HSE06-D3(BJ)//r2SCAN+rVV10 gives butyl(dimethylamino)dimethylsilane adsorbed on a-HfO2 with an OH site density of 6.7 sites/nm² (in-plane cell area 1.19 nm²) (remark: not checked against measurements; crowded by its periodic images; one patch of a glass that a learned potential made) a molecular adsorption energy (negative if bound) of -1.59 eV.